First-principles data

crystal; symmetry; system; functional; remark; surface formation energy with respect to the bulk and H2 molecules [J/m2]
(0001)-oriented lonsdaleite-type Sn surface; -; 7.7 Å thick hydrogen-passivated film; r2SCAN+D3(BJ); doubtful: it includes the strain energy of another functional's geometry; 0.436
Si2GeSn; R3m; (11-20) surface, 6.1 Å film, hydrogen-capped; DFT (r2SCAN); doubtful: it includes the strain energy of another functional's geometry; 0.207
(111)-oriented Ge surface; -; 19.5 Å thick hydrogen-passivated film; DFT (LDA); -; 0.281
Si; Ia-3; (110) surface, 9.4 Å film, hydrogen-capped; DFT (PBEsol); doubtful: it includes the strain energy of another functional's geometry; 0.159
(110)-oriented zinc-blende Si0.5Ge0.5 surface; -; 9.9 Å thick hydrogen-passivated film; DFT (PBEsol); doubtful: it includes the strain energy of another functional's geometry; 0.241
GeSi3; P2/m; (100) surface, 19.2 Å film, hydrogen-capped; PET-OMAD-S (machine-learned potential); -; 0.183
(010)-oriented SnSi2Ge3 surface; Imm2, No. 44; 18.2 Å thick hydrogen-passivated film; DFT (PBEsol); -; 0.273
(100)-oriented ordered Sn0.25Si0.75 surface; P2/m, No. 10; 22.8 Å thick hydrogen-passivated film; SevenNet-l3i5 (machine-learned potential); -; 0.194